1. delafossite CuInO2 (R-3m), Pd substituting for In, 1 in 7: r2SCAN meta-GGA net spin magnetisation per cell 1 μ_B, max. atomic spin moment ms 0.739 μ_B
2. cubic RbK2Bi (Fm-3m), Ba substitutional on Rb, 1 in every 8 substituted: DFT-LDA (remark: doubtful) net spin magnetisation per cell 0.002 μ_B, max. atomic spin moment ms 0.000 μ_B